compound; space group; method; mixing energy relative to CsF₂ and RbF₂ in the I4/mmm structure [meV/atom]
ordered Cs₀.₅Rb₀.₅F₂; Cmmm; RPA@r2SCAN; -19.85